| Compound | Space group | Functional | Result |
|---|---|---|---|
| CrCa<sub>5</sub>N<sub>5</sub> | C2/m | r2SCAN meta-GGA | r2SCAN band gap before spin-orbit correction 0.32 eV |
| RhCrAs | P-62m | r2SCAN meta-GGA | ε′(633 nm) 5.5; dielectric loss factor ε″ at 633 nm wavelength 20 |
| ZnBa<sub>2</sub>SbO<sub>6</sub> | R-3m | r2SCAN meta-GGA | atomic volume 14.4 Å³ per atom |
| MoW<sub>6</sub> | R-3 | r2SCAN meta-GGA | atomic volume 15.9 Å³ per atom |
| Cu<sub>5</sub>Pt<sub>3</sub> | C2/m | r2SCAN meta-GGA | electronic density of states N(E<sub>F</sub>) with SO coupling 0.53 per eV per atom; cohesive energy including spin-orbit coupling 4.51 eV per atom |
| Pt<sub>6</sub>RhMg<sub>5</sub> | Immm | r2SCAN meta-GGA | ε<sub>2</sub>^inter(0.5 eV) 107; ε<sub>2</sub>^inter(0.75 eV) 73; ε<sub>2</sub>^inter(1 eV) 49; ε<sub>2</sub>^inter(1.25 eV) 42; ε<sub>2</sub>^inter(1.5 eV) 31; ε<sub>2</sub>^inter(2 eV) 21 |
| Hf4CoAu | P4/mmm | r2SCAN meta-GGA | maximum spin moment within an atomic sphere 1.39 Bohr magnetons |
| TaPaCrO<sub>6</sub> | C2/c | r2SCAN+U | effective hole mass along a direction 10° from the a axis 2.4 m0; effective hole mass along a direction tilted 10° from the normal to the a–b plane 20 m0; effective hole mass parallel to b 38 m0 |
| Ti5VC4 | C2/m | r2SCAN meta-GGA | NN Ti–C separation 2.05 Å; NN V–C separation 2.14 Å |
| BiGa<sub>3</sub>Au<sub>4</sub>Ba<sub>2</sub> | P-4m2 | r2SCAN meta-GGA | atomic volume 24.5 Å³ per atom |
| CrMgAgCl<sub>6</sub> | P-31c | r2SCAN+U | atomic volume 22.3 Å³ per atom |
| C2H8Ag2ClN5O3S2 | P-1 | r2SCAN+rVV10 | average Bader charge of Ag 0.46 e; average Bader charge of C 1.12 e; average Bader charge of O -0.59 e; average Bader charge of N -0.88 e; average Bader charge of H 0.50 e; average Bader charge of S -0.16 e |
| Cs3PtO2 | Pnnm | r2SCAN+rVV10 | atomic volume 28.2 Å³ per atom |
| AuYGeTe<sub>3</sub> | Cmcm | HSE06 hybrid DFT | computed band gap with SOC 0.00 eV |
| Tm5Pt4 | Pnma | r2SCAN meta-GGA | PDOS(E<sub>F</sub>) of thulium 5d orbitals per eV per atom of Tm 0.70; PDOS(E<sub>F</sub>) of platinum 5d orbitals per eV per atom of Pt 0.13 |
| RhY<sub>6</sub>Br<sub>10</sub> | P-1 | r2SCAN+rVV10 | E<sub>VBM</sub> − E<sub>VBM</sub>(opposite spin) 0.07 eV; opposite-spin CBM relative to the overall CBM 0.60 eV |
| C<sub>20</sub>H<sub>40</sub>Cl<sub>2</sub>CoN<sub>8</sub>O<sub>6</sub> | P-1 | HSE06 hybrid DFT | computed band-gap energy 4.60 eV |
| C<sub>8</sub>H<sub>14</sub>O<sub>10</sub> | P2<sub>1</sub>/c | r2SCAN+rVV10 | effective hole mass parallel to b 12 m0; valence-band hole effective mass at an angle of 6° to the reciprocal axis a* 18 m0; m* of holes at 6° from the c-axis 24 m0 |
| CuLaBaO<sub>4</sub> | I4mm | r2SCAN meta-GGA | splitting between the top valence band and the next same-spin band 0.21 eV |
| P<sub>2</sub>N<sub>7</sub>H<sub>12</sub>Cl | P-1 | r2SCAN+rVV10 shifted to the HSE06 gap | photon energy at which the direct absorption coefficient reaches 1 μm⁻¹ 7.07 eV; computed blueshift of the absorption onset from the bandgap 0.71 eV; photon energy at which the direct absorption coefficient reaches 10 μm⁻¹ 7.76 eV; α<sub>direct</sub> at λ = 589 nm 0.00 per μm; theoretical maximum power conversion efficiency of a 0.5 μm thick solar cell from direct absorption 0.0 % |
| HgLiCsBr<sub>4</sub> | P2<sub>1</sub>/m | r2SCAN+rVV10 | computed minimum direct band gap with spin-orbit coupling 2.54 eV |
| Zn<sub>2</sub>IrRuCo<sub>2</sub>Ta<sub>2</sub> | P-4m2 | r2SCAN meta-GGA | G-modulus 79.3 GPa; modulus of elasticity 213 GPa; Poisson's ratio 0.34; crystallographic density D<sub>x</sub> 13.5 g/cm3; bulk modulus 222 GPa; A^U 1.6 |
| TiNiPd2 | P4/mmm | r2SCAN meta-GGA | bare intraband plasma frequency ħω_p 2.62 eV; lowest plasmon excitation energy 10.14 eV; solar absorptance α<sub>s</sub> (opaque) 36 %; visible transmittance T<sub>vis</sub> at a film thickness of 10 nm 8 %; width of the photon-energy range with hyperbolic dispersion 0.00 eV; interband ε<sub>2</sub> averaged over 800–2500 nm 30 |
| FeMn<sub>3</sub>S<sub>4</sub> | P-43m | HSE06 hybrid DFT | computed minimum direct band gap 2.48 eV |